First-principles data

hexagonal GaN, silicon-on-nitrogen substitution, total spin moment of 1 μB in the 0 charge state and 0 μB in the -1 charge state by r2SCAN meta-GGA (remark: this method missed its lab check) => transition level above valence band (0/-1) 1.29 eV, transition level below conduction band (0/-1) 1.08 eV; vs experiment: GaN (P63mc): defect level above the valence band = 224 meV (for Si, acceptor on N site, low concentration)
monoclinic HfO2 (P21/c), As on O's site, on the O site with 3 Hf neighbours at a mean 2.08 Å, net spin 1 μB at charge +2 and 0 μB at charge +1, in a metastable form at charge +1 by DD-r²SCAN (remark: it has rearranged away from the named sites; one charge is never the lowest (negative U)) => transition level above valence band (+2/+1) 3.19 eV, transition level below conduction band (+2/+1) 3.39 eV
Ti on an outer site of S in free-standing monolayer TiS3 by r²SCAN+rVV10 + spin-orbit coupling (remark: depends on the cell's size; such values missed their lab check) => transition level above valence band (0/-1) 0.68 eV, transition level below conduction band (0/-1) -0.16 eV, transition level relative to the vacuum level (0/-1) -4.90 eV
Si-I, niobium in an interstitial position, lowest-energy configuration for each charge state by r2SCAN meta-GGA (remark: the spin is unsure) => transition level above valence band (+2/+1) 0.00 eV, pressure coefficient of the transition level's height above the valence band (+2/+1) -15 meV/GPa, pressure coefficient of the transition level's depth below the conduction band (+2/+1) -3 meV/GPa; vs experiment: Si (Fd-3m): defect level above the valence band = 0.18 eV (single crystal, for Nb, double donor, interstitial, DLTS)
added Co atom in a-HfO₂, averaged over cells with only the lowest-energy site of each counted by PBEsol on r²SCAN geometries (remark: not checked against measurements; a learned potential made the glass) => transition level above valence band (+2/+1) 1.97 eV
monoclinic ZrO₂ (P2₁/c, no. 14), tellurium-on-oxygen substitution, lowest-energy configuration for each charge state by DD-r²SCAN (remark: not checked against measurements) => transition level above valence band (0/-1) 5.36 eV, pressure coefficient of the transition level's height above the valence band (0/-1) 21 meV/GPa, pressure coefficient of the transition level's depth below the conduction band (0/-1) -19 meV/GPa
Si-for-Sn substitution in a freestanding 1T-phase SnSe₂ monolayer by dielectric-dependent range-separated hybrid r²SCAN (remark: the defect holds the carrier little better than the perfect sheet does; one charge is never the lowest in HSE06 (negative U); such values missed their lab check) => transition level above valence band (+1/0) 0.16 eV, transition level below conduction band (+1/0) 2.20 eV, transition level relative to the vacuum level (+1/0) -6.89 eV
N-for-O substitution in amorphous In-Ga oxide with 1 In to every 2 Ga, oxygen position formerly bound to one gallium (1.83 Å) and two indium atoms (2.06, 2.15 Å) by r2SCAN meta-GGA (remark: a learned potential made the glass; not checked against measurements, and a related check on crystals missed; one site in one model) => transition level above valence band (+1/-1) 1.10 eV